DFT results

compound, space group, method, result
Ag3FeF8, No. 1, r2SCAN+U, effective mass of holes in the a direction 0.71 m_e; effective mass of holes along c* 1.6 m_e
NaClF2, No. 194, r2SCAN, "mh* (ab plane) 3.2 m_e; m*h,∥c 8.0 m_e"